DFT results

r2SCAN+U gives Na2MgMnO4 in P2/m an energy offset ΔE to the next same-spin valence band of 0.16 eV.
r2SCAN+U gives KNiSe₂O₈ in P1̄ an energy offset ΔE to the next same-spin valence band of 0.10 eV.